DFT results

[r2SCAN+rVV10] NbW2 in Cmmm, (100) facet, d_slab = 4.8 Å (remark: doubtful: it includes the strain energy of another functional's geometry): surface energy = 4.08 J/m²
[vdW-DF3-opt1] Nb3Au2 in I4/mmm, Co substituting for Au, 1 in 10: density of states within about 0.4 eV of the Fermi level = 0.735 states/eV per atom